Computed values

[r²SCAN+rVV10] Ba7Bi4O (C2/m): mean Ba Bader volume = 33.4 Å³, mean Bi Bader volume = 66.0 Å³, mean O Bader volume = 24.4 Å³
[r²SCAN] orthorhombic SrLa5In6 (Immm): mean Sr Bader volume = 20.8 Å³, mean La Bader volume = 26.7 Å³, mean In Bader volume = 37.0 Å³
[r²SCAN] Sr2IrIn (Amm2): mean Sr Bader volume = 22.3 Å³, mean Ir Bader volume = 41.8 Å³, mean In Bader volume = 36.3 Å³
[r²SCAN] monoclinic Nb3VMo (C2/m): mean Nb Bader volume = 17.1 Å³, mean V Bader volume = 13.5 Å³, mean Mo Bader volume = 19.1 Å³
[r²SCAN] Sc2CuAl3 (Pmm2): mean Sc Bader volume = 11.9 Å³, mean Cu Bader volume = 23.0 Å³, mean Al Bader volume = 19.6 Å³
[r²SCAN] LaFeRu (Imma): mean La Bader volume = 20.0 Å³, mean Fe Bader volume = 14.9 Å³, mean Ru Bader volume = 20.5 Å³
[r²SCAN] La2Pd5Cu2 (P4/mmm): mean La Bader volume = 19.7 Å³, mean Pd Bader volume = 19.0 Å³, mean Cu Bader volume = 14.8 Å³
[r²SCAN] Heusler Ni2NbGa: mean Ni Bader volume = 12.9 Å³, mean Nb Bader volume = 13.2 Å³, mean Ga Bader volume = 13.3 Å³